First-principles data

* MnPtBe2 in Fm-3m: PBE magnetic moment per atom 0.8 Bohr magnetons per atom
* ScGeSe3 in R-3: r²SCAN+rVV10 magnetic moment per atom 0.0 Bohr magnetons per atom
* Bi2Cu8S9 in R-3m, rhombohedral: r²SCAN magnetic moment per atom 0.0 Bohr magnetons per atom
* TmAgF4 in Pmn21, orthorhombic: r²SCAN (remark: 4f moments left out) magnetic moment per atom 0.0 Bohr magnetons per atom
* Ti4SnC2S in P-6m2: r²SCAN magnetic moment per atom 0.0 Bohr magnetons per atom
* Ba3Fe3O7 in P4/mmm: r²SCAN+U (remark: the magnetic order is undecided) magnetic moment per atom 0.0 Bohr magnetons per atom
* BaBe2P2 in I4/mmm: r²SCAN magnetic moment per atom 0.0 Bohr magnetons per atom
* TaTe3 in P63/mcm: r²SCAN+rVV10 magnetic moment per atom 0.0 Bohr magnetons per atom
* Ta4AlGe in P4/mcc, tetragonal: PBE magnetic moment per atom 0.0 Bohr magnetons per atom
* HSCl in P-4, tetragonal: r²SCAN+D4 magnetic moment per atom 0.0 Bohr magnetons per atom
* NaNbS2 in P-6m2, hexagonal: r²SCAN+rVV10 magnetic moment per atom 0.0 Bohr magnetons per atom
* RbLuI4 in P2/c, monoclinic: HSEsol magnetic moment per atom 0.0 Bohr magnetons per atom
* RbLiLu2Te4 in R-3m, rhombohedral: r²SCAN magnetic moment per atom 0.0 Bohr magnetons per atom
* CaEu3Pt4 in Pmm2, orthorhombic: PBE magnetic moment per atom 0.0 Bohr magnetons per atom
* LuBi(BO3)2 in C2/m, monoclinic: r²SCAN magnetic moment per atom 0.0 Bohr magnetons per atom
* Na3Li2Au3O4 in P1, triclinic: r²SCAN magnetic moment per atom 0.0 Bohr magnetons per atom
* Mn5F14 in P-1, triclinic: r²SCAN+U magnetic moment per atom 1.1 Bohr magnetons per atom
* Ni2GaSi3 in P-4m2, tetragonal: r²SCAN magnetic moment per atom 0.0 Bohr magnetons per atom
* Re2Os2P in P63/mmc, hexagonal: PBE magnetic moment per atom 0.0 Bohr magnetons per atom
* Li2CdGe in P63/mmc, hexagonal: r²SCAN magnetic moment per atom 0.0 Bohr magnetons per atom
* AgBi2VO6 in P21, monoclinic: r²SCAN magnetic moment per atom 0.0 Bohr magnetons per atom
* CuBr in Cmcm: r²SCAN+D4 magnetic moment per atom 0.0 Bohr magnetons per atom
* Nb3Co5B2 in P4/mbm: r²SCAN magnetic moment per atom 0.6 Bohr magnetons per atom
* Li3O3(O2)2 in Imm2, orthorhombic: r²SCAN (remark: the magnetic order is undecided) magnetic moment per atom 0.3 Bohr magnetons per atom
* Sr3SnN in Pm-3m, cubic: PBE magnetic moment per atom 0.0 Bohr magnetons per atom
* LiCoCrF6 in Cmmm: r²SCAN+U magnetic moment per atom 0.0 Bohr magnetons per atom
* Gd4Pt3Sb2 in Amm2, orthorhombic: PBE magnetic moment per atom 1.6 Bohr magnetons per atom
* SrGe3As2O12 in P-3, trigonal: HSE06 magnetic moment per atom 0.0 Bohr magnetons per atom
* FrVOF3 in P4bm, tetragonal: r²SCAN+rVV10 magnetic moment per atom 0.0 Bohr magnetons per atom
* K4Au5Sn in C2/m, monoclinic: r²SCAN magnetic moment per atom 0.0 Bohr magnetons per atom
* LiNbB4 in C2/m, monoclinic: r²SCAN magnetic moment per atom 0.0 Bohr magnetons per atom
* Li2PdPt2O7 in C2/m, monoclinic: r²SCAN magnetic moment per atom 0.0 Bohr magnetons per atom